Computed values

We ran PBEsol on Zn2Hf2S5O (P1, no. 1) and found that its longitudinal speed of sound in a polycrystal is 4.251 km/s, its transverse speed of sound in a polycrystal is 2.371 km/s and its elastic Debye temperature is 295.1 K.